According to r²SCAN, YFeCuSi2 [I-4m2, #119] has a n(Y 4d) per atom summed over filled states of 2.3, an occupied Y 4d band centre relative to E_F of -2.79 eV, a n(Fe 3d) per atom summed over filled states of 6.9, an occupied Fe 3d band centre relative to E_F of -2.24 eV, a n(Cu 3d) per atom summed over filled states of 9.7 and an occupied Cu 3d band centre relative to E_F of -3.97 eV. At the r²SCAN level, TiPt2 [Cmcm] shows a n(Ti 3d) per atom summed over filled states of 2.8, an occupied Ti 3d band centre relative to E_F of -2.35 eV, a n(Pt 5d) per atom summed over filled states of 9.0 and an occupied Pt 5d band centre relative to E_F of -3.40 eV. At the r²SCAN level, LaNi2Ge [Pmma, #51] shows a n(Ge 4s) per atom summed over filled states of 1.4, an occupied Ge 4s band centre relative to E_F of -8.88 eV, a n(Ge 4p) per atom summed over filled states of 3.0 and an occupied Ge 4p band centre relative to E_F of -2.92 eV. According to r²SCAN, La12ScCo7 [R-3, #148] has a n(La 5d) per atom summed over filled states of 2.3, an occupied La 5d band centre relative to E_F of -1.60 eV, a n(La 4f) per atom summed over filled states of 0.2, an occupied La 4f band centre relative to E_F of -1.38 eV, a n(Sc 3d) per atom summed over filled states of 1.9 and an occupied Sc 3d band centre relative to E_F of -1.98 eV. At the r²SCAN level, Mg5Al [P-62m] shows a n(Al 3p) per atom summed over filled states of 3.6 and an occupied Al 3p band centre relative to E_F of -2.79 eV. At the r2SCAN+rVV10 level, Ba8AuSb5 [I-4, #82] shows a n(Ba 5p) per atom summed over filled states of 6.0, a barium 5p band centre (filled states only, valence band top at zero) of -13.40 eV, a n(Au 5d) per atom summed over filled states of 9.9, a gold 5d band centre (filled states only, valence band top at zero) of -3.93 eV, a n(Sb 5s) per atom summed over filled states of 1.8 and an antimony 5s band centre (filled states only, valence band top at zero) of -7.66 eV. According to r²SCAN, LaPt3Au9 [C2/m, #12] has a n(La 5d) per atom summed over filled states of 1.9, an occupied La 5d band centre relative to E_F of -3.88 eV, a n(La 4f) per atom summed over filled states of 0.2, an occupied La 4f band centre relative to E_F of -2.67 eV, a n(Pt 5d) per atom summed over filled states of 9.1 and an occupied Pt 5d band centre relative to E_F of -2.91 eV. According to r²SCAN, Ca2Ni3PtAs4 [P-4m2, #115] has a n(Ni 3d) per atom summed over filled states of 8.9, an occupied Ni 3d band centre relative to E_F of -2.05 eV, a n(Pt 5d) per atom summed over filled states of 9.0, an occupied Pt 5d band centre relative to E_F of -3.81 eV, a n(As 4s) per atom summed over filled states of 1.7 and an occupied As 4s band centre relative to E_F of -11.72 eV. At the r²SCAN level, CsRbAu2Hg2 [P-3m1] shows a n(Hg 5d) per atom summed over filled states of 10 and an occupied Hg 5d band centre relative to E_F of -7.64 eV. According to r²SCAN, skutterudite CeOs4Sb12 has a n(Ce 5d) per atom summed over filled states of 2.0, an occupied Ce 5d band centre relative to E_F of -2.92 eV, a n(Ce 4f) per atom summed over filled states of 1.3, an occupied Ce 4f band centre relative to E_F of -0.43 eV, a n(Os 5d) per atom summed over filled states of 7.3 and an occupied Os 5d band centre relative to E_F of -2.13 eV. According to r2SCAN+rVV10, K2Hg2CdTe4 [C2/m, #12] has a n(K 3p) per atom summed over filled states of 6.0, a potassium 3p band centre (filled states only, valence band top at zero) of -14.51 eV, a n(Hg 5d) per atom summed over filled states of 10, a mercury 5d band centre (filled states only, valence band top at zero) of -7.15 eV, a n(Cd 4d) per atom summed over filled states of 10 and a cadmium 4d band centre (filled states only, valence band top at zero) of -8.82 eV. At the r2SCAN+rVV10 level, Ni2Al2Se5 [P-3m1, #164] shows a n(Ni 3d) per atom summed over filled states of 8.6, a nickel 3d band centre (filled states only, valence band top at zero) of -2.45 eV, a n(Al 3p) per atom summed over filled states of 1.7, a n(Se 4p) per atom summed over filled states of 4.7 and a selenium 4p band centre (filled states only, valence band top at zero) of -3.86 eV.